Calculated properties

Task: estimate the SevenNet-0 (machine-learned potential) result for LaAsS4 [I41/a].
Answer: E_f -0.87 eV/atom

Task: estimate the LAK result for Pb3SnSe4 [C2/m] (remark: doubtful: it includes the strain energy of another functional's geometry).
Answer: E_f -0.56 eV/atom

Task: estimate the MACE-MPA-0 (machine-learned potential) result for MoIrRu3Ni3 [P-4m2].
Answer: E_f 0.02 eV/atom

Q: What does PBEsol give for TiSiC2 [Pmc21]?
A: The E_f is -0.14 eV/atom.